We ran r2SCAN on r2SCAN+rVV10 geometries on Ta-doped 2H-MoS₂ (P63/mmc) with 4.17% of Mo sites substituted (7.7×10²⁰ cm⁻³) (bulk layered crystal, periodic array of neutral dopants, at the undoped r2SCAN+rVV10 lattice, no spin-orbit coupling) (remark: the same calculation in HSE06 missed its lab check) and found that its hole effective mass from the plasma frequency is 0.896 m_0 and its bare free-carrier plasmon energy is 1.09 eV.
We ran scalar-relativistic LDA on a neutral Li atom interacting with a neutral Sc atom in vacuum (lowest electronic state found, relative to the separate atoms) (remark: not checked against measurements) and found that its interatomic potential at 0.7 Å is 73.56 eV, its interatomic potential at 0.8 Å is 48.00 eV, its interatomic potential at 0.9 Å is 30.91 eV, its interatomic potential at 1 Å is 19.65 eV, its interatomic potential at 1.1 Å is 12.42 eV and its interatomic potential at 1.2 Å is 7.877 eV.
When cubic Sc₃PbB (No. 221) (r2SCAN structure) is calculated with r2SCAN + SOC, the product of bulk resistivity and electron mean free path, ρ₀λ, for constant mean free path is 72.3 ×10⁻¹⁶ Ω m².
We ran r2SCAN+rVV10 on 3-hexyne adsorbed on bare θ-TaN(0001), ending in Ta (coverage 1.12 per nm², intact) (remark: this method missed its lab check; the surface is metastable, as it has a lower form) and found that its adsorbate binding energy E_b (more negative = stronger binding) is -5.88 eV.
We ran B2GP-PLYP-D3(BJ)//ωB97X-D3(BJ) on the gas-phase dissociative ionization e⁻ + Me2O → CH2OMe⁺ + H + 2 e⁻ (parent molecule: dimethyl ether) (remark: this method's mean absolute error is over its lab check's limit) and found that its thermochemical onset at 0 K is 10.93 eV.
When LaSn (Cmcm) (r2SCAN structure, axes c < a < b) is calculated with DFT-PBEsol, the ballistic conductance per unit area across the (001) plane is 0.528 ×10¹⁵ S/m², the ballistic conductance per unit area across the (100) plane is 0.158 ×10¹⁵ S/m², the ballistic conductance per unit area across the (010) plane is 0.271 ×10¹⁵ S/m², the ballistic conductance per unit area across the (110) plane is 0.176 ×10¹⁵ S/m², the ballistic conductance per unit area across the (101) plane is 0.398 ×10¹⁵ S/m² and the ballistic conductance per unit area across the (011) plane is 0.498 ×10¹⁵ S/m².
We ran ωB97X-D3(BJ) on gaseous AlH(OtBu) (name: (tert-butoxo)hydridoaluminium) and found that its ZPVE is 3.599 eV.
When α-PbO₂-like TiO₂ with 1 Ti → Mg and 1 O vacancy per 12-formula-unit cell (lowest arrangement found, stress-free, space group P1) is calculated with HSE06 on r2SCAN+rVV10 geometries (remark: not checked against measurements; the α-PbO2-type cell's phonons weren't tested), the calculated energy band gap is 4.3 eV.
When gaseous BMe2(NH3) (name: amminedimethylboron) is calculated with ωB97M-V//ωB97X-D3(BJ) (remark: not checked against measurements; the ion is at best metastable; a dipole-bound anion wouldn't show in this basis), the adiabatic electron affinity (anion is a weakly bound complex of fragments) is -0.41 eV.
We ran scalar-relativistic CCSD(T) on an isolated pair of neutral V and Cd atoms (lowest electronic state found, relative to the separate atoms) (remark: not checked against measurements) and found that its interatomic potential at 0.3 Å is 7293.3 eV, its interatomic potential at 0.35 Å is 4906.4 eV, its interatomic potential at 0.4 Å is 3430.7 eV, its interatomic potential at 0.45 Å is 2474.0 eV, its interatomic potential at 0.5 Å is 1835.1 eV and its interatomic potential at 0.6 Å is 1026.2 eV.
We ran r2SCAN+rVV10 on aniline adsorbed on a-Ta₂O₅ with a surface OH coverage of 4.7 per nm² (1.27 nm² cell) (remark: one patch of a glass that a learned potential made; the slab has a lower form) and found that its adsorption-induced change in cell dipole moment, positive with the positive end outward is -0.01 e Å, its zero-point energy correction to the adsorption energy is 0.09 eV and its molar entropy of adsorption (harmonic) at 250 °C and 1 bar is -189 J/(mol K).
When Lu vacancy in Al2Lu (Fd-3m) is calculated with PBEsol + dilute-defect thermodynamics with r2SCAN vibrations (remark: the same calculation in r2SCAN missed its lab check on diffusion in compounds), the log10 c_eq (per lattice site) at 400 °C, stoichiometric composition is -14.9, the log10 of the equilibrium defect concentration per lattice site at 400 °C with 0.2 at.% excess Al is -10.0 and the log10 of the equilibrium defect concentration per lattice site at 400 °C with 0.2 at.% excess Lu is -19.8.
When an H atom (neighbours In at 1.79 Å (which has 4 O); nearest O at 2.69 and 2.86 Å) at an O vacancy holding one H (charge -1; as H on metal; the missing O was bonded to 2 In, 1 Ga and 1 Zn; nearest metals Ga at 2.1 Å, In at 2.1 Å, Zn at 2.4 Å, In at 2.5 Å and In at 3.6 Å) in amorphous 3:2:1 indium-gallium-zinc oxide is calculated with LAK on r2SCAN geometries (remark: such values missed their lab check, which had only other elements; a learned potential made the glass; metals trap two of the electrons, and in HSE06 such forms are almost never as stable as charge +1; includes a lasting rearrangement of the glass), the ²H quadrupole coupling constant C_Q is 0.056 MHz and the quadrupolar asymmetry is 0.03.
We ran HSE06 ΔSCF on r2SCAN geometries on the vacancy–vacancy complex (V_Ga–V_As) in ZB GaAs (charge 0, atom: As with 4 Ga at 2.40 to 2.50 Å, 4.0 Å from the defect) (remark: such values missed their lab check; one k-point can split like atoms by about 0.3 eV) and found that its binding-energy shift of the As 3d photoemission peak from its position in the defect-free material is 0.32 eV.
When a freestanding 1.12-nm-thick (110)-oriented thin film of cubic Mo (No. 229) (5 atomic layers, with 7.1 Cl atoms/nm² adsorbed in an ordered layer on the top face) is calculated with RPBE on rescaled r2SCAN geometries (remark: not checked against measurements; the adsorbed atoms are so close that they probably repel and overlap), the E_ads per Cl atom (vs. ½ Cl₂, negative = exothermic, ZPE excluded) is -2.31 eV.
When the O–O complex (O_C–O_C) in 4H-SiC (4H polytype, charge 0, C1 symmetry) is calculated with PBEsol at r2SCAN's lattice, the mean bond length d_O–Si over 2 bonds of the defect O that forms the shortest single O–Si contact is 1.708 Å and the mean O–Si distance over 2 neighbors of the defect O with the longer nearest-Si distance is 1.808 Å.